[LC-ωPBE-D3(BJ)/SMD//B3LYP-D4] hydrolysis of the Si–Si bond in the SiGe cluster model Si(OH)₃-Si(SiH₃)(GeH₃)₂ in aqueous solution, model with 3 extra explicit waters, reacting associatively in pure water (remark: this method missed its lab check; the change with temperature is unreliable): log10 of the per-bond transition state theory rate in s⁻¹ at 80 °C in pure H2O = -2.8, log10 of the per-bond transition state theory rate in s⁻¹ at 160 °C in pure H2O = -1.7
[r2SCAN ΔSCF on HSE06 geometries] amorphous HfO₂ film on amorphous Al₂O₃, Al atom (bonded to 5 O at 1.74 to 2.03 Å; 3.1 Å from the defect's centre; 0.9 Å into the amorphous Al2O3 from the interface) at an O vacancy with added H (charge +1; 0.5 Å into the amorphous HfO2 from the interface) in a stack (remark: atoms' shifts narrowly missed their lab check; one small model of the interface; includes a wider rearrangement of the stack; atoms move off their sites; the frozen core made Al's shifts 12% off in test molecules): Al 2p core-level shift (CLS) referenced to the same atom in the defect-free cell = 0.22 eV
[r2SCAN molecular dynamics] ZnGaInO₄, oxygen recoil atom, layered, ordered Ga/Zn sites, lattice constants b < a < c, 2 Ga + 2 Zn neighbours, 182 atoms, T = 0 K, PKA direction [1 -0.3 -0.75], 42° from the nearest bond direction, impact parameter 0.3 Å on the O atom 2.6 Å along the path (remark: this method missed its lab check in oxides; may be off, as a trajectory didn't conserve energy well; may depend on the k-points and the cell's size): TDE for any surviving defect = 23.7 eV, E_d (Frenkel defect, not necessarily of the primary knock-on atom) = 23.7 eV
[r2SCAN-D4//ωB97X-D3(BJ)] gas-phase DEA of AlCl₂(hmds) releasing the bis(trimethylsilyl)amide anion and neutral AlCl₂, hmds: bis(trimethylsilyl)amido (remark: not checked against measurements): thermochemical threshold at 0 K = 2.12 eV
[r2SCAN+rVV10] Mg+Si co-substituted Al₀.₆₇Sc₀.₃₃N in the zinc blende structure (cation site fractions: Mg 8.33%, Si 8.33%), zero stress, one Al₂₄Sc₁₆Si₄Mg₄N₄₈ special quasirandom structure (SQS): volume per cation site = 23.37 Å^3
[RPBE on PBEsol geometries] Pd (Fm-3m), V on Pd's site at the 1/2⟨110⟩ edge dislocation, Burgers vector 1/2⟨110⟩, line along ⟨112⟩, glide plane (111), one defect per 9.5 Å of line (remark: the same calculation in r2SCAN missed its lab check in other metals): E_b to the dislocation, positive if attractive = 0.10 eV
[ωB97X-D3(BJ)] pre-reactive complex for the protonolysis reaction Ta(OH)₂Cl₃ + H₂O → Ta(OH)₃Cl₂ + HCl in the gas phase, spin-zero state: r_Ta–Cl (bond cleaved in the reaction) = 2.37 angstrom, Mayer bond order for the tantalum–chlorine bond that undergoes cleavage in the reaction = 0.98, r_H–O (bond cleaved in the reaction) = 0.97 angstrom, Mayer bond order for the hydrogen–oxygen bond that undergoes cleavage in the reaction = 0.95, r_Ta–O (bond formed during the reaction) = 2.31 angstrom, Mayer bond index of the Ta-O bond that the reaction creates = 0.37
[DFT (r2SCAN)] ZrB₂ (P6/mmm), Os solute, chemical-potential range limited by precipitation of the pure elements or by vacancies forming spontaneously, without other compounds as competing phases (remark: this method missed its lab check; may not be converged with the cell's size; this route is in doubt): Zr-rich equilibrium activation enthalpy of diffusion via V_Zr, with its most stable site as the zero of energy = 10.09 eV, activation energy for Zr-vacancy-mediated diffusion at equilibrium under B-rich conditions, referenced to the most stable site = 6.33 eV
[PBEsol on r2SCAN+rVV10 geometries] short-circuited Mo(110)/wurtzite Al₀.₆₇Sc₀.₃₃N(0001)/Mo(110) capacitor, 8 cation planes thick, ordered alloy with zigzag chains of the rarer cation, bcc Mo strained to fit the film, abrupt single-domain model, with 1/3 H added for each outermost cation at its top interface (remark: not checked against measurements): shift in the average of the top and bottom electron barriers on switching the polarization from down to up = 0.00 eV, energy difference between polarization states (up minus down) = -0.33 J/m^2
[rev-vdW-DF2] SiH₂I₂ + bare TiN(111) (Ti-terminated) system, coverage 1.08 per nm², reacted: split into SiH (on Ti), H (on Ti) and 2 × I (on Ti), 1 Si-H and 2 I-Si bonds opened (remark: the same calculation in r2SCAN+rVV10 missed its lab check): reaction energy for chemisorption from the gas, with reaction at the surface (negative = exothermic) = -8.05 eV
[PBEsol on HSE06 geometries] HfSiO₄/Si(001), O vacancy (charge +2; 2.8 Å into the amorphous HfSiO4 from the interface; nearest its centre are O at 1.9 Å, Hf at 2.2 Å and O at 2.7 Å) in a stack (remark: atoms' shifts narrowly missed their lab check; one small model of the interface): change in initial-state O 1s binding energy caused by the defect at one atom 1.9 Å from its centre = 1.73 eV, change in initial-state Hf 4f binding energy caused by the defect at one atom 2.2 Å from its centre = 1.27 eV, change in initial-state O 1s binding energy caused by the defect at one atom 2.7 Å from its centre = 0.79 eV, change in initial-state Hf 4f binding energy caused by the defect at one atom 2.8 Å from its centre = 0.84 eV, change in initial-state O 1s binding energy caused by the defect at one atom 2.8 Å from its centre = 0.54 eV, change in initial-state O 1s binding energy caused by the defect at one atom 2.9 Å from its centre = 1.23 eV
[r2SCAN+rVV10] Si(100)-(2×1) surface with every surface dimer terminated by one Cl per atom, etch step (*Si)2(*SiCl)SiCl + Cl(g) → (*Si)(*SiCl)SiCl2 + *Si• (Cl• breaking the Si-Si back bond; biaxially strained by -2%), 1.14 nm² surface cell (remark: this method missed its lab check on barriers; a barrierless path may exist; a lower path may exist; semilocal DFT tends to lower or remove radicals' barriers; the saddle may be that of another motion): forward activation energy, relative to the initial state (IS) = 0.22 eV